Computed values

Calculations on BaCoGa4 intermetallic [#51] with HSE06 yield a density of electronic states g(E) within roughly 0.4 eV on either side of the Fermi level of 0.341 states/eV per atom.
With LDA, we obtain for Ti15Te10Br2 [#2] (widely separated impurity pair) a density of electronic states g(E) within roughly 0.4 eV on either side of the Fermi level of 0.829 states/eV per atom.
With LDA, we obtain for a neutral V interstitial in Ti6VMoC4 [R3m] (24-atom cell) a density of electronic states g(E) within roughly 0.4 eV on either side of the Fermi level of 0.683 states/eV per atom.
Calculations on Sc2PSe [Pmmn] with r²SCAN+rVV10 yield a density of electronic states g(E) within roughly 0.4 eV on either side of the Fermi level of 0.370 states/eV per atom.
Calculations on a neutral Mg antisite on the Sc site in MgSc2In intermetallic [#225] (32-site supercell) with optB86b-vdW yield a density of electronic states g(E) within roughly 0.4 eV on either side of the Fermi level of 0.788 states/eV per atom.
With r2SCAN, we obtain for Li substituting for Cu (site 1 of 2) in Cu6InGa [P-6m2] (1 in 36) a density of electronic states g(E) within roughly 0.4 eV on either side of the Fermi level of 0.287 states/eV per atom.
With LDA, we obtain for a Zn atom occupying a Cu lattice site in CuSbF6 [#163] (1/6 substitution) a density of electronic states g(E) within roughly 0.4 eV on either side of the Fermi level of 0.194 states/eV per atom.
Calculations on strontium cobalt germanide (SrCo3Ge2) [#191] with HISS yield a density of electronic states g(E) within roughly 0.4 eV on either side of the Fermi level of 0.323 states/eV per atom.
Calculations on a Pt atom occupying a Cu lattice site in Ti2CuSn intermetallic [#123] (1/8 substitution) with HSE12s yield a density of electronic states g(E) within roughly 0.4 eV on either side of the Fermi level of 0.727 states/eV per atom.
Calculations on L11 PtCu [R-3m] with SG4 yield a density of electronic states g(E) within roughly 0.4 eV on either side of the Fermi level of 0.563 states/eV per atom.
Calculations on In substituting for Tl in Y3Tl [R-3m] (under +0.75% of biaxial strain in the (111) plane, 1 in 9) with r2SCAN yield a density of electronic states g(E) within roughly 0.4 eV on either side of the Fermi level of 1.235 states/eV per atom.
With r2SCAN, we obtain for an Al atom occupying a Fe lattice site in ZrFe4Au intermetallic [#216] (1/16 substitution) a density of electronic states g(E) within roughly 0.4 eV on either side of the Fermi level of 0.677 states/eV per atom, a spin polarisation near the Fermi level of -37.01 %, a net magnetic moment of the simulation cell (spin only) of 34.07 μ_B and a max. atomic spin moment ms of 2.674 μ_B.
With r²SCAN+SOC, we obtain for a Hf atom occupying a Zr lattice site in ZrRuNiIn intermetallic [#216] (1/8 substitution) a density of electronic states g(E) within roughly 0.4 eV on either side of the Fermi level of 0.642 states/eV per atom.
Calculations on C15 Co2Nb with vdW-DF3-opt1 yield a density of electronic states g(E) within roughly 0.4 eV on either side of the Fermi level of 1.540 states/eV per atom.
With r²SCAN+rVV10, we obtain for a neutral Ru vacancy (site 2 of 3) in yttrium ruthenium cobalt silicide (Y2Ru3CoSi4) [#115] (30-site supercell) a density of electronic states g(E) within roughly 0.4 eV on either side of the Fermi level of 0.450 states/eV per atom.
Calculations on Eu2Zn3In intermetallic [#8] with HSE06 yield a density of electronic states g(E) within roughly 0.4 eV on either side of the Fermi level of 0.498 states/eV per atom, a spin polarisation near the Fermi level of 3.81 %, a max. atomic spin moment ms of 7.030 μ_B and a mixing enthalpy with respect to Imma EuIn2 and Imma EuZn2 of -6.749 meV per atom.
With PBEsol, we obtain for a Ni atom occupying an Au lattice site in Ba2Au intermetallic [#141] (1/8 substitution) a density of electronic states g(E) within roughly 0.4 eV on either side of the Fermi level of 0.827 states/eV per atom.
With LDA, we obtain for PtCuAl2 intermetallic [#225] a density of electronic states g(E) within roughly 0.4 eV on either side of the Fermi level of 0.212 states/eV per atom.
Calculations on a neutral Pd interstitial in Pd12Sn3Bi [P4/mmm] (32-atom cell) with PBEsol yield a density of electronic states g(E) within roughly 0.4 eV on either side of the Fermi level of 0.320 states/eV per atom.
Calculations on Al substituting for As in Ba4AsSe2 [Cmcm] (16.7% Al) with vdW-DF-cx yield a density of electronic states g(E) within roughly 0.4 eV on either side of the Fermi level of 0.527 states/eV per atom.
With HSE06, we obtain for Zr6GaBi intermetallic [#200] a density of electronic states g(E) within roughly 0.4 eV on either side of the Fermi level of 0.962 states/eV per atom.
Calculations on La6RhCo intermetallic [#148] with HSE06 yield a density of electronic states g(E) within roughly 0.4 eV on either side of the Fermi level of 0.899 states/eV per atom.
With MS-PBEl, we obtain for a neutral C vacancy in Zr4CO [#30] (24-site supercell) a density of electronic states g(E) within roughly 0.4 eV on either side of the Fermi level of 0.700 states/eV per atom.
With r2SCAN, we obtain for a neutral Ti vacancy (site 1 of 3) in Ti5Ga2Sn intermetallic [#69] (32-site supercell) a density of electronic states g(E) within roughly 0.4 eV on either side of the Fermi level of 1.075 states/eV per atom.